Computed values

neltnerite (CaMn6O12Si) by r²SCAN+U -> shear modulus 62.7 GPa, Young's modulus 169 GPa, Poisson ratio 0.34, density 4.59 g/cm³, hydrostatic bulk modulus 180 GPa, universal anisotropy index 0.43 [observed: density = 4.65 g/cm³ (neltnerite, X-ray cell)]
BaAuSn3 [I4mm] by r2SCAN -> shear modulus 23.0 GPa, Young's modulus 60.6 GPa, Poisson ratio 0.32, density 8.02 g/cm³, hydrostatic bulk modulus 56.0 GPa, universal anisotropy index 0.15
AgF4Pd [C2/m] by r2SCAN -> shear modulus 12.3 GPa, Young's modulus 34.7 GPa, Poisson ratio 0.42, density 5.45 g/cm³, hydrostatic bulk modulus 63.9 GPa, universal anisotropy index 13
C16H14IN3O2 [P1] by r²SCAN+rVV10 -> shear modulus 4.6 GPa, Young's modulus 12.5 GPa, Poisson ratio 0.34, density 1.84 g/cm³, hydrostatic bulk modulus 12.0 GPa, universal anisotropy index 4.5
TiW4 [C2/m] by r2SCAN -> shear modulus 109 GPa, Young's modulus 287 GPa, Poisson ratio 0.32, density 16.4 g/cm³, hydrostatic bulk modulus 268 GPa, universal anisotropy index 0.13
anti-Ruddlesden-Popper Ba4Sb2O [I4/mmm] by r²SCAN+rVV10 -> shear modulus 23.3 GPa, Young's modulus 58.5 GPa, Poisson ratio 0.25, density 5.35 g/cm³, hydrostatic bulk modulus 39.5 GPa, universal anisotropy index 0.12
Al2FeNi5 [Pbam] by r2SCAN -> shear modulus 89.4 GPa, Young's modulus 232 GPa, Poisson ratio 0.30, density 7.46 g/cm³, hydrostatic bulk modulus 194 GPa, universal anisotropy index 1.4
InS2Sc4 [Cmcm] by r2SCAN -> shear modulus 47.3 GPa, Young's modulus 120 GPa, Poisson ratio 0.27, density 4.13 g/cm³, hydrostatic bulk modulus 86.3 GPa, universal anisotropy index 0.71
Ag4CuMg5 [P4/mmm] by r2SCAN -> shear modulus 33.9 GPa, Young's modulus 87.9 GPa, Poisson ratio 0.30, density 5.87 g/cm³, hydrostatic bulk modulus 72.2 GPa, universal anisotropy index 2.4
SmPdCd [P-62m] by r2SCAN -> shear modulus 25.0 GPa, Young's modulus 68.4 GPa, Poisson ratio 0.37, density 9.18 g/cm³, hydrostatic bulk modulus 86.1 GPa, universal anisotropy index 0.34
AgVOF4 [P21/c] by r2SCAN -> shear modulus 11.7 GPa, Young's modulus 30.6 GPa, Poisson ratio 0.31, density 4.56 g/cm³, hydrostatic bulk modulus 26.1 GPa, universal anisotropy index 0.68
IrNi3 [I4/mmm] by r2SCAN -> shear modulus 109 GPa, Young's modulus 285 GPa, Poisson ratio 0.30, density 13.2 g/cm³, hydrostatic bulk modulus 243 GPa, universal anisotropy index 0.90
BaPd2O4 [I41/a] by r2SCAN -> shear modulus 25.3 GPa, Young's modulus 69.8 GPa, Poisson ratio 0.38, density 6.73 g/cm³, hydrostatic bulk modulus 90.7 GPa, universal anisotropy index 5.9
Ba4TiNb3O12 [Im-3m] by r²SCAN+U -> shear modulus 104 GPa, Young's modulus 262 GPa, Poisson ratio 0.26, density 6.54 g/cm³, hydrostatic bulk modulus 182 GPa, universal anisotropy index 0.03
BaMg5Pt2 [Immm] by r2SCAN -> shear modulus 22.9 GPa, Young's modulus 59.1 GPa, Poisson ratio 0.29, density 5.72 g/cm³, hydrostatic bulk modulus 46.1 GPa, universal anisotropy index 0.34
CaW2O6 [C2/m] by r²SCAN+U -> shear modulus 47.8 GPa, Young's modulus 125 GPa, Poisson ratio 0.31, density 7.02 g/cm³, hydrostatic bulk modulus 93.6 GPa, universal anisotropy index 1.1
Si2Ta3Zr [Fmm2] by r2SCAN -> shear modulus 126 GPa, Young's modulus 313 GPa, Poisson ratio 0.24, density 11.4 g/cm³, hydrostatic bulk modulus 200 GPa, universal anisotropy index 0.18
F6GaLa [Fm-3m] by r2SCAN -> shear modulus 30.5 GPa, Young's modulus 81.7 GPa, Poisson ratio 0.34, density 3.57 g/cm³, hydrostatic bulk modulus 84.7 GPa, universal anisotropy index 7.7
AlV3O9 [C2/c] by r2SCAN -> shear modulus 35.1 GPa, Young's modulus 85.2 GPa, Poisson ratio 0.21, density 2.84 g/cm³, hydrostatic bulk modulus 48.2 GPa, universal anisotropy index 0.57
Ag2Ga2SSe3 [C2] by r2SCAN -> shear modulus 17.8 GPa, Young's modulus 48.0 GPa, Poisson ratio 0.35, density 5.42 g/cm³, hydrostatic bulk modulus 49.3 GPa, universal anisotropy index 1.1
α-Sm2S3 [Pnma] by r2SCAN -> shear modulus 40.4 GPa, Young's modulus 104 GPa, Poisson ratio 0.29, density 5.75 g/cm³, hydrostatic bulk modulus 82.7 GPa, universal anisotropy index 0.20 [observed: density = 5.69 g/cm³ (α, pycnometry)]
AlInMnS4 [I-4] by r2SCAN -> shear modulus 20.5 GPa, Young's modulus 52.3 GPa, Poisson ratio 0.28, density 3.32 g/cm³, hydrostatic bulk modulus 39.1 GPa, universal anisotropy index 1.1
Bi3Ga [Pm-3m] by r²SCAN+rVV10 -> shear modulus 9.4 GPa, Young's modulus 26.6 GPa, Poisson ratio 0.42, density 10.1 g/cm³, hydrostatic bulk modulus 53.3 GPa, universal anisotropy index 5.7
GaLiO8W2 [P2/c] by r2SCAN -> shear modulus 58.0 GPa, Young's modulus 148 GPa, Poisson ratio 0.28, density 7.39 g/cm³, hydrostatic bulk modulus 107 GPa, universal anisotropy index 0.77
KIrF6 [R-3] by r2SCAN -> shear modulus 10.0 GPa, Young's modulus 25.8 GPa, Poisson ratio 0.29, density 4.91 g/cm³, hydrostatic bulk modulus 20.1 GPa, universal anisotropy index 0.48
S5Ta3 [P1] by r2SCAN -> shear modulus 68.0 GPa, Young's modulus 166 GPa, Poisson ratio 0.22, density 8.04 g/cm³, hydrostatic bulk modulus 93.8 GPa, universal anisotropy index 0.33
Sr3Al2NbO9 [P-3m1] by r2SCAN -> shear modulus 107 GPa, Young's modulus 268 GPa, Poisson ratio 0.25, density 5.31 g/cm³, hydrostatic bulk modulus 178 GPa, universal anisotropy index 0.09
stannite-type copper manganese tin selenide by r2SCAN -> shear modulus 21.7 GPa, Young's modulus 58.1 GPa, Poisson ratio 0.34, density 5.40 g/cm³, hydrostatic bulk modulus 60.6 GPa, universal anisotropy index 0.94 [observed: density = 5.42 g/cm³ (tetragonal, experimental density)]
CsRbSiTe3 [C2/m] by r²SCAN+rVV10 -> shear modulus 5.4 GPa, Young's modulus 14.3 GPa, Poisson ratio 0.31, density 4.16 g/cm³, hydrostatic bulk modulus 12.3 GPa, universal anisotropy index 5.4
B2Mn6Si [Immm] by r2SCAN -> shear modulus 119 GPa, Young's modulus 280 GPa, Poisson ratio 0.18, density 6.69 g/cm³, hydrostatic bulk modulus 143 GPa, universal anisotropy index 0.36
In3N2Zr7 [Cmmm] by r2SCAN -> shear modulus 53.8 GPa, Young's modulus 142 GPa, Poisson ratio 0.32, density 7.33 g/cm³, hydrostatic bulk modulus 128 GPa, universal anisotropy index 0.63
zinc-blende beryllia by r2SCAN -> shear modulus 166 GPa, Young's modulus 399 GPa, Poisson ratio 0.20, density 3.04 g/cm³, hydrostatic bulk modulus 225 GPa, universal anisotropy index 0.77 [observed: BeO (P63mc): shear modulus = 143 GPa (density 2.84 g/cm3, not fully dense), Young's modulus = 345 GPa (ceramic, 99.5% pure), Poisson's ratio = 0.26 (ceramic, 99.5% BeO), density = 3.03 g/cm³ (293 K), bulk modulus = 214 GPa (ultrasonics)]